Formula; Space group; Functional; Remark; E_mix (ref. CaMg4Y and BaMg4Y, both P-6m2) [meV atom⁻¹]
trigonal BaCaMg8Y2; P3m1; revPBE; doubtful: it includes the strain energy of another functional's geometry; 2.831